Calculated properties

crystal  space group  case  theory  remark  substitutional energy [eV]
MgZnO2  P4/mmm  N substituting for O (next to 4 Mg and 2 Zn), 1 in 16  SevenNet-0 (machine-learned potential)  -  4.5
V3Al  Pm-3n  Zn substituting for Al, 1 in 8  DFT (PBEsol)  -  0.6
HfSnO4  Cmmm  W_Sn, biaxial ε∥ = +1.6% on (100) ≡ {110}_tet, doping level 1/4  DFT (PBE)  -  0.1
InGaPAs  Cm  S_P (next to 3 Ga and 1 In), site fraction 1/8  SevenNet-l3i5 (machine-learned potential)  -  -0.3
TiTaCo6  P4/mmm  Mo_Ta, site fraction 1/4  r2SCAN meta-GGA  doubtful: it includes the strain energy of another functional's geometry  0.7
In3Al2PAs4  Cm  Ga_Al (site 2 of 2), site fraction 1/6  DFT (PBEsol)  -  0.3
TiAu4  C2/m  Nb substituting for Ti, 1 in 6  DFT (PBE)  -  1.4
ordered AlSb0.5As0.5  P-4m2  Sn_Al, site fraction 1/16  r2SCAN meta-GGA  doubtful: it includes the strain energy of another functional's geometry  1.6
SrSi2  P4332  As substituting for Si, 1 in 16  SevenNet-l3i5 (machine-learned potential)  -  -0.5
arsenic(III) telluride  C2/m  S_Te (site 2 of 3), site fraction 1/18  DFT-LDA  doubtful  -0.3
BiSbSeTe2  P1  Ge_Bi (next to 1 Se and 5 Te), site fraction 1/6  PET-OMat-S+D3(BJ) (machine-learned potential)  -  0.3
Ba2NbTiO6  P4/mmm  Cs_Ba, site fraction 1/6  DFT (PBEsol)  doubtful: it includes the strain energy of another functional's geometry  2.8
sodium iodide  I4/mmm  Sr_Na, -1.2% biaxial strain in the (001) plane, 1/16 doping  WC  -  1.0
β-Si3N4  P63/m  O substituting for N (site 2 of 2), 1 in 24  DFT (PBEsol)  doubtful: it includes the strain energy of another functional's geometry  1.2
KLiTa2O6  R3  Sr_K, site fraction 1/4  DFT (PBE)  doubtful: it includes the strain energy of another functional's geometry  -1.9
lanthanum aluminum oxide  Imma  Bi_La, site fraction 1/8  DFT (PBE)  doubtful: it includes the strain energy of another functional's geometry  6.5